Calculated properties

cubic Ba₄O₃(1 1 1) surface (Pm-3m) was studied in r2SCAN meta-GGA, where its surface energy γ equals 0.5 J/m2.
The (221) surface of Tl2PdBr4 (P4/mmm) was studied in r2SCAN+rVV10, where its surface energy γ equals 0.2 J/m2.
monoclinic LaTa₃O₉(1 0 1) surface (P2₁/m) was studied in r2SCAN meta-GGA, where its surface energy γ equals 0.7 J/m2.
rhombohedral Fe₈Al₃(01-18) surface (R-3m) was studied in r2SCAN meta-GGA, where its surface energy γ equals 2.3 J/m2.
The (100) surface of Sc2Ge2O7 (Fd-3m) was studied in r2SCAN meta-GGA, where its surface energy γ equals 2.2 J/m2.
The (101) surface of C6H12O (Pc) was studied in r2SCAN+rVV10, where its surface energy γ equals 0.2 J/m2.
Within r2SCAN meta-GGA, orthorhombic lutetium nickelate(1 0 1) surface is found to have a surface energy γ of 1.8 J/m2.
Within r2SCAN meta-GGA, cubic Ti₄CN₃(1 0 0) surface (Pm-3m) is found to have a surface energy γ of 1.5 J/m2.